Relaxed structures from a DFT study of C on N's site next to Mg on B's site in BN (F-43m)

They can include metastable forms and reference structures, such as a clean host or a free molecule. Learned potentials proposed many of the starting structures, and made any amorphous part.

A periodic cell (B127CMgN127, charge -1, net moment 1 μB), relaxed in r2SCAN:
256
Lattice="-7.2192 7.2192 7.2192 7.2192 -7.2192 7.2192 7.2192 7.2192 -7.2192" pbc="T T T"
N 4.509 4.521 -4.502
N 6.314 6.315 -4.513
N 4.512 8.119 -4.511
B 3.606 3.614 -3.604
B 5.411 5.417 -3.607
B 9.007 5.404 -3.62
B 7.218 7.217 -3.61
B 5.415 9.019 -3.605
N 4.511 2.706 -2.706
N 2.709 4.511 -2.704
N 6.314 4.511 -2.708
N 9.882 4.469 -2.714
N 4.511 6.318 -2.706
N 8.117 6.314 -2.71
N 6.315 8.118 -2.705
N 4.511 9.925 -2.707
B 1.818 3.594 -1.798
B 5.413 3.609 -1.806
B 9.006 3.593 -1.808
B 3.608 5.414 -1.804
B 7.218 5.414 -1.807
B 5.413 7.218 -1.805
B 3.607 9.022 -1.808
B 1.814 10.839 -1.813
N 2.717 2.695 -0.902
N 6.315 2.707 -0.905
N 9.924 2.702 -0.904
N 0.941 4.472 -0.893
N 4.512 4.512 -0.904
N 8.115 4.511 -0.904
N 2.709 6.313 -0.9
N 6.315 6.319 -0.905
N 4.51 8.118 -0.905
N 2.706 9.924 -0.907
B 7.218 0.002 -0.001
B 1.808 1.798 0.001
B 5.415 1.805 -0.001
B 9.028 1.806 -0.006
B 0.01 3.594 0.012
B 3.615 3.606 0
B 7.219 3.614 -0.006
B 1.817 5.402 0.011
B 5.415 5.418 -0.005
B 0.018 7.178 0.02
B 3.607 7.216 -0.001
B 1.796 9.015 -0.008
B 5.41 9.018 -0.005
B 3.604 10.822 -0.007
B 1.797 12.629 -0.007
N 11.73 -0.902 0.902
N 2.705 0.9 0.898
N 6.319 0.906 0.897
N 9.937 0.902 0.891
N 13.534 0.899 0.903
N 0.908 2.695 0.91
N 4.514 2.712 0.895
N 8.128 2.714 0.891
N 11.733 2.699 0.908
N -0.895 4.472 0.943
N 2.717 4.505 0.909
N 6.316 4.523 0.891
N 0.935 6.307 0.937
N 4.511 6.317 0.902
N 8.112 6.32 0.908
N 2.706 8.116 0.901
N 6.313 8.121 0.903
N 0.894 9.919 0.896
N 4.508 9.913 0.89
N 2.697 11.722 0.891
N 0.888 13.533 0.89
B 7.222 -1.799 1.801
B 10.825 -1.8 1.81
B 1.787 -0.004 1.788
B 5.414 0.001 1.806
B 9.038 0.007 1.79
B 12.632 -0.002 1.805
B 0 1.798 1.81
B 3.614 1.808 1.801
B 7.23 1.816 1.79
B 10.834 1.804 1.802
B -1.799 3.594 1.82
B 1.81 3.603 1.812
B 5.42 3.624 1.79
B 9.029 3.616 1.799
B 0.009 5.402 1.819
B 3.614 5.412 1.81
B 7.217 5.42 1.802
B 1.814 7.21 1.816
B 5.412 7.219 1.805
B -0.01 9.015 1.798
B 3.604 9.016 1.798
B -1.815 10.839 1.816
B 1.795 10.82 1.796
B -0.009 12.629 1.798
N 8.12 -2.705 2.71
N 2.663 -0.91 2.665
N 6.333 -0.9 2.687
N 9.928 -0.9 2.707
N 0.896 0.9 2.706
N 4.513 0.919 2.687
N 8.16 0.911 2.668
N -0.903 2.695 2.719
N 2.708 2.707 2.71
N 6.324 2.747 2.668
N 9.936 2.713 2.701
N -2.706 4.511 2.71
N 0.908 4.505 2.718
N 4.514 4.514 2.707
N 8.127 4.523 2.701
N -0.902 6.313 2.711
N 2.715 6.315 2.717
N 6.313 6.318 2.708
N -2.712 8.123 2.711
N 0.899 8.116 2.708
N 4.509 8.12 2.707
N -0.909 9.924 2.708
N 2.697 9.914 2.699
N 0.889 11.722 2.699
B 7.222 -3.614 3.616
B 5.43 -1.842 3.573
B 9.02 -1.801 3.614
B 3.572 0.017 3.573
B 7.248 0.036 3.577
B 10.827 0.001 3.61
B 1.799 1.808 3.616
B 5.449 1.834 3.577
B 9.036 1.815 3.598
B -3.606 3.614 3.608
B -0.002 3.606 3.616
B 3.613 3.606 3.614
B 7.228 3.623 3.598
B -1.805 5.414 3.609
B 1.808 5.412 3.615
B 5.414 5.414 3.61
B -0.003 7.216 3.608
B 3.611 7.217 3.613
B 7.213 7.22 3.614
B -1.809 9.022 3.608
B 1.797 9.016 3.606
B 5.411 9.024 3.61
B -0.009 10.822 3.606
B 3.598 10.813 3.599
C 4.311 -1.102 4.313
N 6.455 1.041 4.36
N 6.333 -2.728 4.515
N 8.126 -0.901 4.514
N 2.686 0.919 4.515
N 9.928 0.904 4.509
N 0.893 2.712 4.516
N 4.513 2.712 4.514
N 8.155 2.741 4.503
N -4.504 4.521 4.511
N -0.906 4.512 4.514
N 2.705 4.514 4.515
N 6.317 4.515 4.509
N -2.707 6.318 4.512
N 0.9 6.317 4.513
N 4.512 6.317 4.514
N 8.12 6.317 4.512
N -4.513 8.119 4.514
N -0.907 8.118 4.512
N 2.705 8.12 4.511
N 6.312 8.121 4.514
N 0.888 9.913 4.51
N 4.508 9.923 4.509
B 7.218 -5.416 5.417
B 5.414 -3.609 5.416
B 3.572 -1.842 5.432
B 1.804 0.001 5.416
Mg 5.389 -0.024 5.391
B 9.019 -0.002 5.413
B -0.003 1.805 5.417
B 7.238 1.824 5.374
B -1.807 3.609 5.414
B 1.788 3.624 5.422
B 5.411 3.606 5.413
B -3.608 5.417 5.413
B -0.006 5.418 5.416
B 3.608 5.414 5.416
B 7.216 5.413 5.412
B -1.807 7.218 5.414
B 1.803 7.219 5.413
B 5.412 7.218 5.414
B -3.607 9.019 5.416
B -0.007 9.018 5.412
B 3.608 9.024 5.412
B 7.248 -1.838 5.451
B 3.576 1.834 5.451
N 6.319 -4.518 6.321
N 4.513 -2.728 6.334
N 2.686 -0.9 6.334
N 0.895 0.906 6.321
N 8.121 0.895 6.31
N -0.907 2.707 6.316
N 2.666 2.747 6.326
N 6.309 2.707 6.31
N -2.71 4.511 6.315
N 0.89 4.523 6.317
N 4.507 4.515 6.319
N 8.118 4.512 6.312
N -4.514 6.315 6.315
N -0.907 6.319 6.316
N 2.707 6.318 6.315
N 6.312 6.316 6.314
N -2.706 8.118 6.316
N 0.901 8.121 6.314
N 4.513 8.121 6.314
N 6.455 -1.055 6.456
N 4.358 1.041 6.456
B 5.415 -5.416 7.22
B 3.614 -3.614 7.223
B 1.799 -1.799 7.223
B 5.449 -1.838 7.249
B -0.003 0.002 7.22
B 3.576 0.036 7.249
B 1.788 1.816 7.231
B 5.372 1.824 7.239
B -0.007 3.614 7.221
B 3.596 3.623 7.23
B 7.21 3.602 7.211
B -1.808 5.414 7.22
B 1.8 5.42 7.219
B 5.41 5.413 7.218
B -3.611 7.217 7.22
B 3.612 7.22 7.215
B 7.213 7.216 7.214
N 2.708 -2.705 8.122
N 4.513 -0.901 8.128
N 6.309 0.895 8.122
N 0.889 2.714 8.129
N -0.906 4.511 8.117
N 2.699 4.523 8.128
N 6.311 4.512 8.12
N -2.711 6.314 8.119
N 0.906 6.32 8.114
N 2.666 0.911 8.162
N 4.501 2.741 8.156
B 3.613 -1.801 9.021
B 1.788 0.007 9.039
B 5.411 -0.002 9.021
B -0.007 1.806 9.029
B 3.596 1.815 9.038
B -1.81 3.593 9.008
B 1.798 3.616 9.031
B -3.621 5.404 9.009
N 2.705 -0.9 9.929
N 0.89 0.902 9.938
N -0.906 2.702 9.926
N 2.699 2.713 9.938
N -2.716 4.469 9.884
B 1.808 -1.8 10.827
B 3.608 0.001 10.829
B 1.8 1.804 10.835
N 0.906 2.699 11.735
B 1.803 -0.002 12.634
N 0.901 0.899 13.536
